First-principles data

With DFT (r2SCAN), we obtain for an O vacancy capturing one H in amorphous In-Zn-O (In:Zn = 2:1) (defect of charge +1, H–Zn/In/In bond distances 1.62/2.13/2.23 Å, distance from H to the closest O atom 2.49 Å) (remark: a learned potential made the glass; this method's wavenumbers just missed their lab check) a wavenumber of the stiffest harmonic H mode of 1624 cm-1 and a net atomic charge of H from Bader analysis of -0.48 e.
With ωB97M-V//PBE0-D3(BJ), we obtain for gaseous Ge(MeCp)2 an electronic ground-state spin multiplicity of 1.
With optB88-vdW//rev-vdW-DF2, we obtain for CH3C(O)2CHC(CH)O* + O* → CH3C(O)2CHC(C)O* + OH* on Mo(110) (remark: not checked against measurements) a ΔEr (each adsorbed species calculated separately) of 0.82 eV.
With r2SCAN on r2SCAN+rVV10 geometries, we obtain for an Al atom (bonded to C and 2 Cl, and to O of the surface) of intact adsorbed AlMeCl2 on hydroxylated α-Al2O3(0001), with 15.3 bridging OH per nm² (coverage 0.73 per nm²) a ground-state QTAIM charge of Al of 2.37 e, a final-state partial charge on Al from Bader analysis, including the charge of the core hole of 2.55 e and an adsorbate Bader electron gain in the core-hole state (overstates charge transfer) of 0.18.
Calculations on the reaction Hf-O + HCl → Hf-Cl + H-O of one molecule with one Hf-O bond in amorphous HfSiO4 (at one 2.16 Å bond picked as typical, with the attacked Hf bonded to 7 O, and the leaving O to 1 Si and 2 Hf at angles of 91° and 137° to the bond) with r2SCAN on r2SCAN+rVV10 geometries (remark: the same calculation in r2SCAN+rVV10 missed its lab check on reaction energies; a learned potential made the glass; the search is unsure in glasses with a metal; the attacked bond doesn't fully break) yield an energy of reaction from the separated gas molecule and glass, negative when energetically favored of 0.70 eV.
With scalar-relativistic ωB97M-V, we obtain for a free pair of neutral manganese and thallium atoms (lowest state found, referenced to the free atoms) (remark: not checked against measurements) a pair potential V(r) at r = 0.3 Å of 11107.4 eV, a pair potential V(r) at r = 0.35 Å of 7346.6 eV, a pair potential V(r) at r = 0.4 Å of 5002.2 eV, a pair potential V(r) at r = 0.45 Å of 3530.1 eV, a pair potential V(r) at r = 0.5 Å of 2560.5 eV and a pair potential V(r) at r = 0.6 Å of 1392.5 eV.
With r2SCAN+rVV10//rev-vdW-DF2, we obtain for the sublimation 1/3 Ga3(CH4N)3H6(s) → GaCH6N(g) (CH4N has SMILES C[NH-]) (molecular crystal, space group Pna21, 4 formula units per primitive cell) (remark: the same calculation in rev-vdW-DF2 missed its lab check on differences between like compounds) a static sublimation energy without vibrational contributions of 150.8 kJ/mol and an enthalpy of sublimation at 298 K, estimated as the static sublimation energy minus 2RT of 145.9 kJ/mol.
With r2SCAN+rVV10, we obtain for Au4 on S-deficient monolayer MoS2 (freestanding, one S vacancy per 16 top S sites) (most stable configuration found, no reaction with the surface) (remark: this method missed its lab check; each separated part has a vacancy of its own) a cluster binding energy per atom vs. separated adatoms on the surface (positive = bound) of -0.54 eV, a binding energy of one atom to the rest of the adsorbed cluster, relative to an isolated adatom (positive if bound) of -0.80 eV and a ΔE of fission into supported clusters of size 2 and 2 of -0.51 eV.
With harmonic transition-state theory on RPBE//rev-vdW-DF2, we obtain for CH3NC(CH3)O(a) → CH3C(O)NCH2(a) + H(a) on the Rh(111) facet a log10 of the forward rate coefficient in s⁻¹ at 200 °C of 3.9, a log10 of the forward rate coefficient in s⁻¹ at 300 °C of 5.4, a log10 of the forward rate coefficient in s⁻¹ at 400 °C of 6.4 and a log10 of the reverse rate constant in s⁻¹ at 300 °C, per site at unit coverages of 6.3.
With r2SCAN-D4/SMD//B3LYP-D4 with 12 explicit outer waters, we obtain for the aqueous equilibrium [Ru(NH3)4(H2O)2]²⁺ + NH3 ⇌ [Ru(NH3)5(H2O)]²⁺ + H2O (remark: the same calculation in ωB97M-V/SMD missed its lab check; the method's mean absolute error on like measurements is 1.9 log units) a log10 K_assoc at T = 25 °C of 5.3.
Calculations on the 12 O atoms (those within 4 Å of the defect) at interstitial H (charge -1; as H on metal; nearest metals Zn at 1.6 Å, Ga at 1.8 Å, In at 3.0 Å, In at 3.2 Å and Zn at 3.3 Å) in amorphous oxide with a metal composition of In:Ga:Zn = 2:1:1 with DFT (r2SCAN) (remark: not checked against measurements; a learned potential made the glass; usually not the lowest form at this charge; without the cell's charged background, about 0.2 eV higher per unit of positive charge) yield a mean initial-state ΔEB(O 1s) relative to the same atoms with no defect of -0.18 eV.
Calculations on the Hf(SH)3⁺ + SH dissociation channel of isolated Hf(SH)4⁺ with ωB97M-V//ωB97X-D3(BJ) (remark: not checked against measurements) yield a dissociation energy D_0 of 1.88 eV.
With ωB97M-V//ωB97X-D3(BJ), we obtain for gas-phase elimination of an atomic bromine anion from AlHBr2⁻ to leave AlHBr (remark: not checked against measurements) a dissociation energy D_0 of 2.08 eV.
With DFT-PBEsol, we obtain for wurtzite Al0.75Sc0.25N with Si on 6.25% of the cation sites and compensating vacancies on 2.08% of the cation sites ((0001) film at -2% biaxial strain, one quasi-random Al32Sc12Si3N48 cell) (remark: the same calculation in r2SCAN+rVV10 missed its lab check) a kt2 (electromechanical coupling) of 9.6 %.
Calculations on the reaction Ru(tmm)(CO)3 → Ru(tmm)(CO)2* + CO (Ru(tmm)(CO)3 = tricarbonyl(trimethylenemethane)ruthenium) on Ru(0001) surface covered by disordered RuO2 with 3.8 OH/nm² (Ru native-oxide model) (A = 1.57 nm² per cell) with RPBE//r2SCAN+rVV10 (remark: not checked against measurements; its electronic state is in doubt; one patch of a glass that a learned potential made; other bonds change too) yield a ΔEr for non-interacting reactants going to non-interacting products of 1.40 eV.
With DFT (r2SCAN), we obtain for Cl substituting for Al at the coincidence interface of Al3Sc(111) with Si-terminated 3C-SiC(111) (most stable site, one solute atom per 1.16 nm², matched at 4:13 surface cells, rotated by 13.9°, SiC strained by 4.1% and 4.1%) (remark: an idealized interface, with no sites tried inside the SiC) a shortest Cl-Si distance from the solute of 2.20 Å, a shortest Cl-Al distance from the solute of 2.70 Å, a shortest Cl-Sc distance from the solute of 2.84 Å, a Bader charge on the Cl solute atom of -0.97 e, a Hirshfeld magnetic moment of the chlorine solute of 0.00 Bohr magnetons and an atomic volume of the Cl solute (Voronoi) of 19.7 Å3.
With scalar-relativistic r2SCAN, we obtain for a free pair of neutral hydrogen and iodine atoms (lowest state found, referenced to the free atoms) (remark: not checked against measurements) a pair potential V(r) at r = 0.6 Å of 75.18 eV, a pair potential V(r) at r = 0.7 Å of 45.54 eV, a pair potential V(r) at r = 0.8 Å of 27.08 eV, a pair potential V(r) at r = 0.9 Å of 15.27 eV, a pair potential V(r) at r = 1 Å of 7.706 eV and a pair potential V(r) at r = 1.1 Å of 2.923 eV.
With scalar-relativistic r2SCAN, we obtain for a free pair of neutral copper and xenon atoms (lowest electronic state identified) an ε_HOMO(R = 0.7 Å) of -1.99 eV, an ε_HOMO(R = 0.8 Å) of -2.00 eV, an ε_HOMO(R = 0.9 Å) of -2.26 eV, an ε_HOMO(R = 1 Å) of -2.56 eV, an ε_HOMO(R = 1.1 Å) of -2.85 eV and an ε_HOMO(R = 1.2 Å) of -3.09 eV.
With DFT (r2SCAN), we obtain for Cr substituting for Ti at the cation-centred (111) coherent twin boundary in titanium nitride (Fm-3m, cubic) (remark: not checked against measurements) a segregation energy at the site closest to the fault plane (negative = bound) of 0.763 eV, a ΔE_seg (most favorable site near the fault, negative = segregation favored) of -0.052 eV and a change in fault energy per 1% of sites, estimated for a dilute random solid solution of 12.4 mJ/m².
With LAK on r2SCAN geometries, we obtain for an O atom (neighbours Zn at 1.94 Å (which has 5 O), In at 2.08 Å (6 O), In at 2.13 Å (4 O); 2.72 Å from the defect) at an O vacancy holding one H (charge -1; as H on metal; the missing O was bonded to 2 In and 2 Zn; nearest metals In at 2.1 Å, Zn at 2.2 Å, Zn at 2.3 Å, In at 2.4 Å and In at 2.8 Å) in amorphous oxide with a metal composition of In:Ga:Zn = 4:2:3 (remark: such values missed their lab check; a learned potential made the glass; it may ionize in a larger cell; metals trap two of the electrons, and in HSE06 such forms are almost never as stable as charge +1) a ¹⁷O quadrupole coupling constant (C_Q) of 4.08 MHz and a ηQ of 0.72.
With rev-vdW-DF2, we obtain for subsurface interstitial O under the Si-terminated NiSi2(111) surface (the most weakly bound atom of an adsorbed layer of 5.9 O atoms/nm² (3 per cell), with the others left on the surface, most stable site up to 2.58 Å deep) (remark: the layer reconstructs the surface, and other reconstructions may be lower; a whole plane shifted sideways, so it may depend on the slab's size) a maximum displacement d_max of any host atom in response to all O in the supercell of 1.18 Å and an energy needed to deform the host lattice to accommodate all O atoms in the cell of 2.93 eV.
With r2SCAN+rVV10//rev-vdW-DF2, we obtain for Cu(hfac)2 adsorbed on Al-terminated θ-CuAl2(001) precovered with 0.5 hfac per nm² (1.83 nm² cell, hfac: hexafluoroacetylacetonate) (remark: the same calculation in rev-vdW-DF2 missed its lab check on clean surfaces; an adsorbed state may be short-lived; it may split as it lands) an adsorption energy E_ads (negative = bound) of -6.39 eV and an adsorption energy difference from the bare surface (positive if weaker) of 0.11 eV.
Calculations on Si-site Mo (Mo_Si) in titanium disilicide (Fddd, orthorhombic) with RPBE on r2SCAN geometries (remark: not checked against measurements) yield an E_sol(Mo), μ_Mo = E_bulk(Mo), μ_Si = E_bulk(Si) of 1.60 eV.
Calculations on an O atom (bonded to 3 In and 1 Zn at 2.02 to 2.28 Å) in amorphous oxide with a metal composition of In:Ga:Zn = 3:1:2 (pristine, quenched model 6) with HSE06 on r2SCAN geometries (remark: such values missed their lab check; a learned potential made the glass) yield a ¹⁷O quadrupole coupling constant (C_Q) of -2.04 MHz.